Computed values

CHOH adsorbed on Mo(110) precovered with 10.7 O per nm², 1.12 nm² cell / r2SCAN+rVV10//rev-vdW-DF2 (remark: the same calculation in rev-vdW-DF2 missed its lab check on clean surfaces; the layer has a lower arrangement that the search missed) / formation energy (gas-phase references: CH₄, H₂O, H₂): 1.20 eV
free pair of neutral helium and hafnium atoms, lowest electronic state found, relative to the separated-atom limit / scalar-relativistic MP2 (remark: not checked against measurements; lacks spin-orbit coupling, which matters here) / interaction energy at a separation of 1.2 Å: 8.868 eV / interaction energy at a separation of 1.3 Å: 5.680 eV / interaction energy at a separation of 1.4 Å: 3.644 eV / interaction energy at a separation of 1.5 Å: 2.368 eV / interaction energy at a separation of 1.6 Å: 1.584 eV / interaction energy at a separation of 1.8 Å: 0.827 eV